protonolysis reaction PtF6(g) + CH3SH(g) → Pt(CH3S)F5(g) + HF(g); transition-state theory with Eckart tunneling on ωB97M-V//ωB97X-D3(BJ) (remark: this method missed its lab check on rates; in ωB97M-V at 300 °C it's limited by collisions, so only an upper bound; one step's saddle wasn't found in DFT; overstated, as the saddle lies below the reactants; strong spin-orbit coupling is left out); log10 k_HPL at 100 °C (k in cm³/molecule/s) -9.5; log10 k_HPL at 200 °C (k in cm³/molecule/s) -9.4; log10 k_HPL at 300 °C (k in cm³/molecule/s) -9.4; log10 k_HPL at 400 °C (k in cm³/molecule/s) -9.3
a bilayer of ZrSSe (S-Zr-Se from the bottom) on PtSe2 in AbC CbA stacking, sites lettered from the bottom, anions in capitals, strained to a common lattice; HSE06-D3(BJ) on r2SCAN+rVV10 geometries (remark: not checked against measurements; sensitive to the layer spacing, which this method didn't relax); energy difference relative to the AbC AcB stacking configuration 114.05 meV per unit cell
amorphous Si3N4 slab terminated by NH2 (4.3 nm⁻²) and NH (4.3 nm⁻²), C atom (bonded to H and 2 C; one of 3 alike) of intact adsorbed pyridine, surface concentration Γ = 0.86 nm⁻²; HSE06 ΔSCF on r2SCAN+rVV10 geometries (remark: not checked against measurements; one small patch, and a learned potential made the glass; the surface is metastable, as it has a lower form; less sure, as electrons probably drifted into a level that the hole pulls down); core-level C 1s binding-energy shift relative to C bonded to H and 2 C in gaseous pyridine, a mean over 3 such atoms -0.96 eV
α-cristobalite SiO2(101) with single silanols (one OH per surface Si) at 4.9 per nm², reaction O-Mn(EtCp)* + H2S → O-Mn(SH)* + EtCpH (co-reactant's ligand exchange; following O-H* + Mn(EtCp)2 → O-Mn(EtCp)* + EtCpH; the grafted Mn is bonded to one O and one OH of the surface), periodic surface cell, 1.63 nm²; transition-state theory on rev-vdW-DF2//r2SCAN+rVV10 (remark: r2SCAN+rVV10 missed its lab check on barriers; the products lie above the transition state); log10(rate/s⁻¹) per free site from the gas at 1 Torr, 100 °C 2.2; log10(rate/s⁻¹) per free site from the gas at 1 Torr, 200 °C 2.2; log10(rate/s⁻¹) per free site from the gas at 1 Torr, 300 °C 2.2; log10(rate/s⁻¹) per free site from the gas at 1 Torr, 400 °C 2.2; log10 k_ads→TS (k in s⁻¹) at 100 °C 6.5; log10 k_ads→TS (k in s⁻¹) at 200 °C 7.6
cubic yttrium oxide [Ia-3], silicon–hafnium complex (Si_Y–Hf_Y), q = -2, sites: Y (6 O at 2.25–2.33 Å) and Y (6 O at 2.28 Å); r2SCAN meta-GGA (remark: such values missed their lab check); O 1s initial-state CLS (binding-energy scale, perfect-crystal reference) of one atom at a distance of 3.3 Å from the defect centre -0.21 eV; O 1s initial-state CLS (binding-energy scale, perfect-crystal reference) of one atom at a distance of 3.4 Å from the defect centre -1.26 eV; O 1s initial-state CLS (binding-energy scale, perfect-crystal reference) of one atom at a distance of 4.4 Å from the defect centre -0.38 eV; O 1s initial-state CLS (binding-energy scale, perfect-crystal reference) of one atom at a distance of 4.5 Å from the defect centre -0.22 eV; O 1s initial-state CLS (binding-energy scale, perfect-crystal reference) of one atom at a distance of 4.8 Å from the defect centre -0.65 eV; O 1s initial-state CLS (binding-energy scale, perfect-crystal reference) of one atom at a distance of 5.1 Å from the defect centre -0.68 eV
a-InGaZnO4 surface with an areal OH density of 6.9 × 10¹⁴ cm⁻², reaction O-SiMe2(NMe2)* + H2O → O-SiMe2(OH)* + HNMe2 (co-reactant's ligand exchange; following O-H* + SiMe2(NMe2)2 → O-SiMe2(NMe2)* + HNMe2; the grafted Si is bonded to one O of the surface), slab area 1.16 nm² per cell; r2SCAN+rVV10 (remark: one patch of a glass that a learned potential made); zero-point correction to the activation barrier (from an intermediate) -0.06 eV; ZPE correction to the TS energy (relative to separated reactants) 0.09 eV; ΔZPE_ads (pre-reaction state) 0.11 eV; ZPE contribution to ΔE_rxn (separated products relative to separated reactants) 0.16 eV
the gas-phase protolysis BHCl2 + H2 → BH2Cl + HCl; transition-state theory with Eckart tunneling on ωB97M-V//ωB97X-D3(BJ) (remark: this method missed its lab check on rates); log10 k_HPL at 100 °C (k in cm³/molecule/s) -31.9; log10 k_HPL at 200 °C (k in cm³/molecule/s) -27.6; log10 k_HPL at 300 °C (k in cm³/molecule/s) -24.8; log10 k_HPL at 400 °C (k in cm³/molecule/s) -22.8
reaction Ru(C2H5)(Cp)* → Ru(Cp)* + C2H5* on Ru(10-11); harmonic transition-state theory on r2SCAN+rVV10//rev-vdW-DF2 (remark: the same calculation in rev-vdW-DF2 missed its lab check on barriers; an adsorbate's ring lies on the surface, and has nearly left its metal; the barrier may be too low, as DFT didn't follow the whole path; the barrier may be far too high, as the path may not begin at the reactant's lowest pose); log10 of the forward rate constant in s⁻¹ at 200 °C 6.2; log10 of the forward rate constant in s⁻¹ at 300 °C 7.3; log10 of the forward rate constant in s⁻¹ at 400 °C 8.0
amorphous ternary oxide containing gallium and zinc in a mole ratio of 2 to 1, O atom (bonded to 2 Ga and 1 Zn; 2.87 Å from the defect) at interstitial H (charge -1; as a hydroxyl; nearest metals Zn at 2.3 Å, Ga at 2.4 Å, Ga at 2.5 Å, Ga at 2.7 Å and Ga at 2.8 Å); r2SCAN meta-GGA (remark: such values missed their lab check; a learned potential made the glass; metals trap two of the electrons; includes a lasting rearrangement of the glass); ¹⁷O NMR quadrupolar coupling parameter C_Q 5.10 MHz; electric field gradient asymmetry parameter 0.33
reaction Si3H8* → SiH3SiH2SiH2* + H* on Si-terminated CoSi2(111) precovered with 3.6 CO per nm², cell cross-section 1.12 nm^2; harmonic transition-state theory on RPBE//rev-vdW-DF2; log10 kb (s⁻¹ per site, unit coverages) at 300 °C 3.8; log10 of the reactive sticking coefficient at 300 °C, neglecting site blocking by the layer -16.0
amorphous InGa3Zn2O8 with an amorphous Al2O3 overlayer, O atom (bonded to 3 Al at 1.77 to 1.87 Å; 2.4 Å from the defect's centre; 5.3 Å into the amorphous Al2O3 from the other interface) at an O vacancy (charge 0; 5.2 Å into the amorphous Al2O3 from the interface) in a stack; r2SCAN ΔSCF on HSE06 geometries (remark: atoms' shifts narrowly missed their lab check; one small model of the interface); XPS binding-energy shift of O 1s from the same atom's defect-free value -0.04 eV
zinc blende SiGe, manganese incorporated on the silicon sublattice, an ordered alloy, charge -1, spin 2, about Cs symmetry, nucleus: Ge with 3 Si at 2.36 to 2.40 Å and 1 Mn at 2.47 Å, 2.47 Å from the atom with the most spin, mean of 2 alike; DD-PBE0 on HSE06 geometries (remark: may be spin-contaminated; the isotropic part lacks core polarization); isotropic ⁷³Ge hyperfine constant 6.69 MHz; ⁷³Ge dipolar hyperfine constant T (A∥ = a_iso + 2T) 0.57 MHz
monocation [Cd(C3H3O4)(H2O)5]⁺ in water solution, octahedral, singlet, ligand bound by 1 carboxyl O, protonated at carboxyl O; ligand, in any protonation state: malonate; B3LYP-D4/C-PCM with no outer waters; r(Cd–O_carboxyl) 2.278 Å; shortest cadmium–water bond length 2.338 Å; largest Cd–Ow bond distance 2.362 Å
gaseous Mg(SMe)2, name: bis(methanethiolato)magnesium; G0W0@ωB97X-D3(BJ)//ωB97X-D3(BJ) (remark: not checked against measurements); electron binding energy of occupied level 2, numbered downward from the highest with degenerate levels taken together 9.5 eV; electron binding energy of occupied level 3, numbered downward from the highest with degenerate levels taken together 10.3 eV; electron binding energy of occupied level 4, numbered downward from the highest with degenerate levels taken together 12.5 eV; electron binding energy of occupied level 5, numbered downward from the highest with degenerate levels taken together 15.0 eV; electron binding energy of occupied level 6, numbered downward from the highest with degenerate levels taken together 19.7 eV; electron binding energy of occupied level 7, numbered downward from the highest with degenerate levels taken together 23.8 eV
In-Ga-Zn oxide (amorphous, 1:2:1 metal atomic ratio), Ga atom (with a share of the trapped electrons; neighbours O at 1.89, 1.97 and 2.02 Å; H at 2.05 Å; nearest metal Ga at 2.40 Å; 1.69 Å from the defect) at an O vacancy holding one H (charge -1; as H on metal; the missing O was bonded to 1 In and 2 Ga; nearest metals Ga at 1.7 Å, Ga at 2.1 Å, Ga at 2.5 Å, In at 3.2 Å and In at 3.4 Å); HSE06 on r2SCAN geometries (remark: such values missed their lab check; a learned potential made the glass; metals trap two of the electrons, and in HSE06 such forms are almost never as stable as charge +1; includes a lasting rearrangement of the glass); gallium-71 quadrupolar coupling C_Q -34.6 MHz; electric field gradient asymmetry parameter 0.27
the gas-phase dissociative electron attachment e⁻ + SiCl3(iPr-amd) → SiCl2(iPr-amd) + Cl⁻, iPr-amd: N,N'-diisopropylacetamidinato; B2GP-PLYP-D3(BJ)//ωB97X-D3(BJ) (remark: not checked against measurements); thermochemical onset at 0 K 0.97 eV
4H-silicon carbide, ruthenium interstitial, 4H polytype, charge -1, spin 1/2, about C1 symmetry, nucleus: C with 4 Si at 1.80 to 2.02 Å and 1 Ru at 2.17 Å, 2.17 Å from the atom with the most spin; PBEsol on HSE06 geometries; carbon-13 contact hyperfine coupling 1.69 MHz; dipolar part of the ¹³C hyperfine interaction, (A∥ − A_iso)/2 4.30 MHz; Voronoi spin population of the atom 0.048 electrons
amorphous Ga-Zn oxide (Ga:Zn = 1:1), O atom (bonded to 2 Ga and 1 Zn; 3.03 Å from the defect) at interstitial H (charge -1; as H on metal; nearest metals Zn at 1.6 Å, Zn at 1.6 Å, Ga at 2.7 Å, Ga at 3.0 Å and Ga at 3.4 Å); r2SCAN meta-GGA (remark: such values missed their lab check; a learned potential made the glass; usually not the lowest form at this charge; includes a lasting rearrangement of the glass); ¹⁷O NMR quadrupolar coupling parameter C_Q 5.14 MHz; electric field gradient asymmetry parameter 0.69
(-111) facet of monoclinic HfO2, bare before replacement of O by 2 F at 5.3 nm⁻², recoil ejection of HfF from the surface, 20.54 eV kick of the HfF group as a whole away from the surface along its normal, attached through 3 Hf-O and 4 Hf-F bonds, Hf 1.86 Å below the topmost atom, 1.31 nm² cell at 0 K, one trajectory, fragment = kicked atoms with any co-departing ligands, minus dropped ones; r2SCAN molecular dynamics (remark: may be off, as the trajectory didn't conserve energy well); upward displacement of the departing fragment at t = 113.55 fs 3.51 Å; upward displacement of the departing fragment at t = 142.77 fs 4.04 Å; upward displacement of the departing fragment at t = 171.8 fs 4.54 Å; upward displacement of the departing fragment at t = 198.38 fs 5.01 Å; upward displacement of the departing fragment at t = 234.59 fs 5.54 Å
bare monoclinic ZrO2(001) substrate, ordered monolayer of the alcohol C10H5F17O (R-OH → RO* + H*, R = 1H,1H,2H,2H-perfluorodecyl, H* on a surface anion), 2-molecule cell, 2.48 molecules/nm²; rev-vdW-DF2 (remark: this kind of calculation missed its lab check; such changes were mostly too negative; the surface may rebuild to a lower form); vacuum level shift ΔE_vac on coating, excluding band bending -0.47 eV
initially bare TiO2-terminated tetragonal SrTiO3(001) surface with 2 Cl in place of each of 5.0 O per nm², removal of one surface atom as TiCl4(g), 1.21 nm^2 surface supercell; r2SCAN+rVV10 (remark: not checked against measurements; a rebuilt layer, which a real surface needn't reach; an upper bound); ΔE_removal at the most favorable site found, with any ligands drawn from the surface 3.40 eV
amorphous ternary oxide containing indium and gallium in a mole ratio of 3 to 1, In atom (neighbours O at 2.09, 2.18, 2.21, 2.34 and 2.43 Å; H at 1.74 Å; nearest metal Ga at 3.11 Å; 1.74 Å from the defect) at interstitial H (charge -1; as H on metal; nearest metals In at 1.7 Å, In at 2.1 Å, In at 2.9 Å, Ga at 3.0 Å and In at 3.6 Å); HSE06 on r2SCAN geometries (remark: such values missed their lab check, which had only other elements; a learned potential made the glass; usually not the lowest form at this charge; includes a lasting rearrangement of the glass); ¹¹⁵In NMR quadrupolar coupling parameter C_Q -249 MHz; electric field gradient asymmetry parameter 0.35
CHCHCH* → C2H2* + CH* on Co(0001); r2SCAN+rVV10//rev-vdW-DF2 (remark: not checked against measurements); ΔE_rxn (species adsorbed separately) -0.07 eV
reaction Ru(C6H6)(chd)* → Ru(chd)* + C6H6* on Al-terminated RuAl(100) precovered with 22.3 Ru per nm², 1.61 nm² cell, chd: 1,3-cyclohexadiene; rev-vdW-DF2 (remark: this method missed its lab check on clean surfaces' barriers; the saddle has no imaginary mode on a rigid slab; the program warned about an electronic state; the search may have missed a lower arrangement of the layer; an earlier saddle may be higher; it binds differently on the clean surface; the clean surface's value is doubtful); ETS(covered) − ETS(clean), both relative to the gas phase -7.60 eV